Calculated properties

Compound, Symmetry, Theory, Mass density [g/cm^3], Energy above the convex hull of competing phases [meV/atom], Cohesive energy [eV/atom], Density of states at the Fermi energy [per eV per atom]
Y3Ge4SiBr, Pmmn, r2SCAN+rVV10, 5.65, 60, 4.84, 0.31
Zr6Ga2C, P21/c, r2SCAN, 6.50, 98, 5.78, 0.79